Relaxed structures from a DFT study of the reaction O-Sb(OEt)2* + H2O → O-Sb(OH)(OEt)* + EtOH (co-reactant's ligand exchange; following O-H* + Sb(OEt)3 → O-Sb(OEt)2* + EtOH; the grafted Sb is bonded to one O of the surface) on α-cristobalite SiO2(101) with 4.9 single silanols per nm²

They can include metastable forms and reference structures, such as a clean host or a free molecule. Learned potentials proposed many of the starting structures, and made any amorphous part.

A slab (C2H21O66SbSi32), relaxed in r2SCAN+rVV10 with the first 40 atoms held:
122
Lattice="12.8567 0 0 -2.0524 12.6918 0 0 0 25" pbc="T T F"
H 7.08 2.814 6
H 3.353 5.987 6
H -0.375 9.16 6
H 8.755 12.333 6
H 1.73 0.184 6.474
H 10.859 3.357 6.474
H 7.132 6.53 6.474
H 3.405 9.703 6.474
O 5.86 1.102 7.332
O 2.133 4.275 7.332
O 11.262 7.448 7.332
O 7.535 10.621 7.332
Si 6.589 2.542 7.355
Si 2.862 5.715 7.355
Si -0.866 8.888 7.355
Si 8.264 12.061 7.355
Si 2.254 0.294 7.843
O 9.266 0.518 7.774
Si 11.383 3.467 7.843
O 5.539 3.691 7.774
Si 7.656 6.64 7.843
O 1.812 6.864 7.774
Si 3.929 9.813 7.843
O 10.942 10.037 7.774
O 0 2.816 7.898
O 9.129 5.989 7.898
O 5.402 9.162 7.898
O 1.675 12.335 7.898
Si 5.232 0.017 8.345
O 2.383 1.84 8.29
Si 1.505 3.19 8.345
O 11.512 5.013 8.29
Si 10.634 6.363 8.345
O 7.785 8.186 8.29
Si 6.907 9.536 8.345
O 4.058 11.358 8.29
O 7.806 2.577 8.414
O 4.078 5.75 8.414
O 0.351 8.923 8.414
O 9.48 12.096 8.414
Si 10.775 11.237 8.85
Si 9.108 1.719 8.854
O 10.407 2.677 8.864
Si 5.378 4.893 8.855
O 6.68 5.848 8.863
Si 1.651 8.067 8.855
O 2.954 9.02 8.864
O -0.774 12.188 8.866
O 5.227 0.64 9.838
O 1.524 3.838 9.818
O 10.662 7.003 9.824
O 6.954 10.175 9.821
O 10.529 10.658 10.336
O 8.936 1.151 10.358
O 5.196 4.33 10.359
O 1.463 7.511 10.362
O 0.104 2.149 11.242
O 9.202 5.333 11.232
O 5.467 8.519 11.217
Si 4.587 0.413 11.304
Si 0.864 3.579 11.261
Si 9.988 6.75 11.261
Si 6.268 9.927 11.251
O 1.737 11.693 11.298
O -0.173 4.776 11.591
O 8.963 7.952 11.594
O 5.26 11.143 11.565
O 3.598 1.634 11.67
Si 9.416 1.359 11.893
Si 5.662 4.546 11.896
Si 1.924 7.71 11.903
Si 11.045 10.841 11.858
O -0.347 10.19 12.007
O 10.889 0.763 12.153
O 7.134 3.935 12.155
O 3.403 7.114 12.151
O -1.665 12.4 12.248
O 9.509 2.924 12.279
O 5.784 6.115 12.27
O 2.024 9.266 12.328
O 5.779 0.41 12.401
Si 12.448 1.106 12.383
O 2.026 3.632 12.376
Si 8.683 4.305 12.38
O 11.142 6.766 12.395
Si 4.951 7.492 12.367
O 7.413 9.934 12.395
Si 1.159 10.636 12.387
Si -0.392 5.897 12.74
Si 8.736 9.07 12.745
Si 5.053 12.247 12.731
O 8.363 0.566 12.833
Si 3.337 2.777 12.798
O 0.879 6.894 12.835
O 10.007 10.065 12.834
O 4.613 3.78 12.852
O -0.153 1.778 13.844
O 8.919 5.003 13.838
O 5.189 8.208 13.82
O 1.226 11.312 13.843
O 4.82 11.469 14.15
H 0.754 1.725 14.182
O 2.948 2.155 14.231
H 9.828 4.959 14.167
O -0.74 5.175 14.16
H 6.095 8.15 14.156
O 8.39 8.334 14.158
H 5.081 10.538 14.163
H -0.342 4.312 14.326
H 8.723 7.437 14.276
H 6.591 2.055 14.558
H 3.556 1.525 14.688
O 4.623 0.468 15.428
H 5.42 3.021 15.463
C 6.209 2.273 15.556
Sb 2.158 11.247 15.553
H 7.02 2.701 16.148
C 5.689 1.021 16.223
H 6.495 0.284 16.32
O 0.551 11.682 16.581
H 0.053 10.909 16.865
H 5.304 1.245 17.224
